{"compound": "TaOAt2", "space_group": "C2/m", "method": "r²SCAN + SOC", "r2SCAN gap with the coupling [eV]": 0.71}
{"compound": "orthorhombic Rb2BaCeS4", "space_group": "Imma, No. 74", "method": "r²SCAN+rVV10", "distance to the next valence band [eV]": 0.04}